DFT results

Ti substituted for one N atom 0.8 Å below the N-terminated ε-TaN(10-11) surface, Ti shifts off the site during geometry optimization
functional: rev-vdW-DF2
shortest d(Ti–Ta): 2.68 Å